compound & symmetry & system & method & net magnetic moment μ [μB/atom] \\
\hline
K$_{2}$MoCl$_{6}$ & Fm-3m & - & DFT (PBEsol) & 0.22 \\
CoZn(11-20) surface & P-6m2 & 7.7-Å-thick slab & DFT (PBEsol) & 0.68 \\